Compound & Space group & Case & Method & Electron effective mass [electron masses] \\
\hline
monoclinic HfO2 & P21/c & +2.4% uniaxial strain along [010] & GGA-PBE & 1.21 \\
ordered Ge0.25Si0.75C & No. 156 & at p = 5 GPa & GFN1-xTB (tight binding) & 0.50 \\
ordered Cd0.5Zn0.5S & No. 115 & - & GGA-PBEsol & 0.15 \\
La2O7ScTa & No. 65 & - & GGA-PBE & 1.87 \\